Simulation summary

Pt2AlGa (space group P4/mmm)
functional: vdW-DF3-opt2
remark: doubtful: the cell and its end members may not have kept one structure
mixing enthalpy with respect to Pm-3m PtAl and Pm-3m PtGa: 16.46 meV/atom